orthorhombic Na8CaPd (space group No. 63) | DFT (r2SCAN) | bulk modulus: 10 GPa
rhombohedral LiAlW4Si7N16 (space group No. 160) | DFT (r2SCAN) | energy above competing phases: -1 meV/atom | cohesive energy: 6.19 eV/atom
cubic ScMgPdIn (space group No. 216) | DFT (r2SCAN) | net moment: 0.00 μB/atom
monoclinic PdRe2O8 (space group No. 15) | vdW-DF3-opt2 | calculated band gap: 1.44 eV